DFT results

1. non-crystalline In–Ga–Zn oxide with [In]:[Ga]:[Zn] = 3:2:1, O atom (bonded to 2 In and 1 Ga; 2.83 Å from the defect) at an O vacancy holding one H (charge +1; as H on metal; the missing O was bonded to 3 In and 1 Ga; nearest metals In at 1.9 Å, In at 2.2 Å, In at 2.6 Å, Ga at 2.7 Å and In at 3.8 Å): r2SCAN (remark: not checked against measurements; a learned potential made the glass; without the cell's charged background, about 0.2 eV higher per unit of positive charge; with the core hole its sign may differ) initial-state oxygen 1s core-electron binding energy minus its mean value in the film without defects 0.08 eV, defect-induced initial-state shift in the O 1s binding energy of the same atom 0.14 eV
2. non-crystalline In–Ga–Zn oxide with [In]:[Ga]:[Zn] = 2:1:3, Zn atom (neighbours O at 1.89, 1.95 and 1.99 Å; nearest metal In at 2.80 Å; 1.53 Å from the defect) at an O vacancy (charge +1; the missing O was bonded to 1 In and 2 Zn; nearest metals Zn at 1.5 Å, In at 2.0 Å, Zn at 2.6 Å, Zn at 3.3 Å and Zn at 3.4 Å): LAK on r2SCAN geometries (remark: a learned potential made the glass; it may ionize in a larger cell; this form is never the stable one in HSE06) N_s↑ − N_s↓ in the atom's PAW sphere 0.015 electrons, p spin population ρ_p inside the atom's PAW sphere 0.024 electrons, d-projected spin population within the atomic PAW sphere 0.017 electrons
3. unsupported 6-cation-layer (100) slab cleaved from ferroelectric o-Hf0.5Zr0.5O2 (Pca21), clean 2×1 slab, polar axis along c, alternating Hf/Zr layers: r2SCAN+rVV10 (remark: not checked against measurements) surface energy σ (mean of both faces) 1.87 J/m², energy with respect to the bulk monoclinic (P21/c) phase 533.7 meV per cation, total energy of the corresponding bulk phase relative to the bulk m-phase (P21/c) 38.7 meV per cation, E_vac(P+ face) − E_vac(P− face) -0.72 eV
4. an isolated pair of neutral Cl and Co atoms, lowest electronic state found: scalar-relativistic r2SCAN highest occupied one-electron energy level at an internuclear separation of 1.8 Å -4.74 eV
5. amorphous SiO2 with 4.1 OH per nm², reaction O-H* + Hf(NMe2)4 → O-Hf(NMe2)3* + HNMe2 (Hf(NMe2)4 = tetrakis(dimethylamido)hafnium) at a full inhibitor layer of pivalic acid (bound by tBuCOOH + OH* → C5H9O2* + H2O; 2.8 per nm²), 1.45 nm² cell, gas at 10 Pa: transition-state theory on optB88-vdW//r2SCAN+rVV10 (remark: not checked against measurements; an unconfirmed saddle; one patch of a glass that a learned potential made; the slab has a lower form; with estimated vibrations) log10 of the net rate per site in s⁻¹ at 150 °C, ignoring competing reactions -2.1, log10 of the net rate per site in s⁻¹ at 250 °C, ignoring competing reactions -3.2, log10 of the net rate per site in s⁻¹ at 350 °C, ignoring competing reactions -3.9
6. pre-reaction complex of the gas-phase reaction CH3CH2OH + SiF(OSiH3)3 → HF + Si(OSiH3)3(OCH2CH3), singlet; second reactant: a molecular model of a fluoride; surface modeled: silica: r2SCAN-D4//ωB97X-D3(BJ) (remark: not checked against measurements) enthalpy minus the summed enthalpies of the isolated reactants, all at 298 K -32.7 kJ/mol
7. adsorbate-free Si(001)-(2×1) strained biaxially by +3.0% in the surface plane, reaction Ge (adatom) + Si (top layer) → Ge (top layer) + Si (adatom) (an adatom's exchange into the top layer), 2.51 nm² simulation cell: HSE06-D3(BJ)//r2SCAN+rVV10 (remark: not checked against measurements; a bare dimer is flat rather than buckled in some state; on this stretched face a flat dimer may be lower) reaction barrier referenced to the starting point of the path 1.46 eV, activation energy of the reverse reaction 0.69 eV, overall reaction barrier, maximum energy rise from any state to a subsequent state 1.46 eV
8. the gas-phase reaction TiCp2Me2 + HF → TiCp2MeF + CH4: PBE0-D3(BJ) (remark: not checked against measurements) enthalpy of reaction at 298 K -190.7 kJ/mol, ΔS_rxn at 298 K and 1 bar 4 J/(mol K)
9. low-density a-InGaZnO4 model with ρ = 4.75 g·cm⁻³, O atom (bonded to 1 In and 2 Ga; 2.95 Å from the defect) at interstitial H (charge -1; as H on metal; nearest metals Ga at 1.6 Å, Zn at 2.1 Å, Ga at 3.2 Å, Zn at 3.4 Å and In at 3.7 Å): r2SCAN (remark: not checked against measurements; a learned potential made the glass; usually not the lowest form at this charge; without the cell's charged background, about 0.2 eV higher per unit of positive charge; with the core hole its sign may differ) initial-state oxygen 1s core-electron binding energy minus its mean value in the film without defects 0.30 eV, defect-induced initial-state shift in the O 1s binding energy of the same atom -0.24 eV
10. clean monoclinic HfO2(-111) surface, F atom (bonded to Hf of the surface) of reacted MoF6 (split into F5Mo (on Hf and O) and F (on Hf)), 0.76 nm⁻² coverage: HSE06 ΔSCF on r2SCAN+rVV10 geometries (remark: its lab check passed, but had no case like this; other products may be lower) F 1s XPS peak position on a binding-energy scale zeroed at the adsorbate-free surface's vacuum level and calibrated with one measured line 688.98 eV
11. Al (space group Fm-3m, No. 225), (310) cleavage, cleaved with a step, in-plane cell dimensions 6.31 × 7.98 Å: r2SCAN (remark: not checked against measurements) relaxed cleavage energy (sum over both faces, most stable structure found in r2SCAN) 2.34 J/m²
12. the aqueous cleavage of the Si-C bond of Si(OH)F2-CH3 (a cluster model of a low-k organosilicate) by F⁻, 3 further explicit waters, etchant at 1 mol/L, associative path: PBE0-D3(BJ)/SMD//B3LYP-D4 (remark: this method missed its lab check) Gibbs energy of activation at 25 °C taken as the largest increase from the reactants or any preceding minimum 153.3 kJ/mol, log10 of the Eyring rate constant per bond (s⁻¹) at 25 °C and 1 M etchant -14.1
13. interstitial H at the metastable form of the coincidence interface of Si-terminated NiSi2(111) with N-terminated TiN(111), areal solute density 1/0.88 nm⁻², commensurate 7:12 surface cells, θ = 10.9°, ε(TiN) = -2.8%, -2.8%: r2SCAN (remark: not checked against measurements; an idealized interface, with no sites tried inside the TiN; the clean interface may be only metastable) ΔE_seg for the preferred segregation site, vs an interstitial site in bulk NiSi2 (<0 = bound) -1.72 eV
14. layered Ruddlesden-Popper perovskite Sr5Ti4O13, (001) film at +0.5% biaxial strain, space group Ccc2: DD-PBE0 on r2SCAN+rVV10 geometries (remark: not checked against measurements; its symmetry isn't settled) calculated band gap 3.37 eV
15. gaseous SiMe3(iPr), name: isopropyltrimethylsilane: ωB97M-V//ωB97X-D3(BJ) C 2p weight in the hole orbital created by vertical ionization 62 %, H 1s weight in the hole orbital created by vertical ionization 19 %, Si 3p weight in the hole orbital created by vertical ionization 15 %, root-mean-square radius of the orbital emptied on vertical ionisation 1.9 Å
16. amorphous Si2N2O, one N2 molecule, at one cell's bottleneck, in a ring of 5 Si, 4 N and 1 O atoms, centred 1.04 Å from the nearest atom of the undisturbed glass, closest contact N to O 2.19 Å: r2SCAN on r2SCAN+rVV10 geometries (remark: not checked against measurements; a learned potential made the glass; for the intact gas, which may also react with the glass) activation energy for permeation, from the gas phase to the top of the easiest path through the glass 6.82 eV, diffusion barrier (highest point on the lowest-barrier path through the glass, relative to the lowest-energy site) 6.23 eV